Q: What does DFT-r2SCAN give for Yb3BiN (space group Pm-3m, #221)?
A: The shear modulus is 50.3 GPa and the Young's modulus is 121 GPa.

Q: What does r²SCAN+rVV10 give for Fr2PoSe4 (space group Cmcm, #63)?
A: The shear modulus is 8.9 GPa and the Young's modulus is 23 GPa.

Q: What does DFT-r2SCAN give for TlMnIO6 (space group P312, #149)?
A: The shear modulus is 29 GPa and the Young's modulus is 75 GPa.

Task: estimate the r²SCAN+rVV10 result for BiOsSe (space group P2_1/c, #14).
Answer: shear modulus 85 GPa and Young's modulus 211 GPa

Q: What does DFT-PBE give for TmMgAg (space group P-62m, #189)?
A: The shear modulus is 17 GPa and the Young's modulus is 47 GPa.

Task: estimate the r²SCAN+rVV10 result for KSn2Cl5 (space group I4/mcm, #140).
Answer: shear modulus 11 GPa and Young's modulus 28 GPa

Task: estimate the DFT-r2SCAN result for Ti3Cu (space group Pm-3m, #221).
Answer: shear modulus 29 GPa and Young's modulus 82 GPa

Q: What does DFT-PBE give for Ti5ON4 (space group I4/mmm)?
A: The shear modulus is 162 GPa and the Young's modulus is 404 GPa.

Q: What does DFT-r2SCAN give for Mg4VO5 (space group R-3m, #166)?
A: The shear modulus is 129 GPa and the Young's modulus is 310 GPa.

Task: estimate the DFT-r2SCAN result for Nb4CoP (space group P4/mcc).
Answer: shear modulus 109 GPa and Young's modulus 278 GPa

Q: What does DFT-r2SCAN give for Gd3CdN (space group Pm-3m, #221)?
A: The shear modulus is 55 GPa and the Young's modulus is 135 GPa.

Task: estimate the DFT-r2SCAN result for KCuTe2 (space group P4/nmm, #129).
Answer: shear modulus 12 GPa and Young's modulus 32 GPa